DFT results

At the DFT-LDA level, a two-dimensional (2D) nanosheet of cadmium(II) iodide (CdI2) (two layers, parallel, I over I) shows an adhesion energy between the two layers of 0.072 J m⁻².

According to GGA-PBE, NiFe2B3 (No. 63) (remark: doubtful: the average over energy may be far from the value at the Fermi level itself, and can even change the other way) has an electronic density of states near the Fermi level (within about 0.4 eV) of 0.549 states/eV per atom and a spin polarization around the Fermi energy of -21.76 %.

According to GGA-PBE, ordered Zr0.5Hf0.5Ge (No. 47) has an electronic density of states near the Fermi level (within about 0.4 eV) of 0.443 states/eV per atom.

At the r²SCAN level, HgInNaSr (No. 123) (2 + 2 superlattice) shows a density of 6.080 g/cc, a mean distance to the closest neighbouring atom of 3.333 Å, an a of 5.513 Å, a length of lattice vector c of 15.31 Å, an average distance d_avg from In to the 8 nearest atoms of 3.369 Å and an average distance d_avg from Hg to the 8 nearest atoms of 3.343 Å.

At the MACE-MPA-0 (machine-learned potential) level, Sn2Fe3Mn3 (No. 187) shows a G_Hill of 43.75 GPa, a VRH-averaged elastic modulus E of 109.4 GPa, a C11 of 149.7 GPa, a C12 of 63.61 GPa, a C13 of 28.95 GPa and a C33 of 125.3 GPa.

At the GGA-PBEsol level, GaInSeS (No. 4) (2 + 2 superlattice) (remark: doubtful: the k-points may have missed a band edge, or a crossing of bands) shows an electron effective mass m* of 0.26 m_0.

At the DFT-LDA level, WGe2 (I4/mmm) shows a C33 of 408.9 GPa, a C44 of 158.2 GPa, a Hill-averaged Poisson ratio of 0.198, a longitudinal wave speed cL in a polycrystal of 5.675 km/s, a transverse wave speed cT in a polycrystalline solid of 3.482 km/s and a Debye characteristic temperature from elastic data of 468.0 K.

According to rev-vdW-DF2, a two-dimensional (2D) nanosheet of boron phosphide (BP) (two layers, turned 180°, B over a hollow) has an electron affinity χ of 4.41 eV.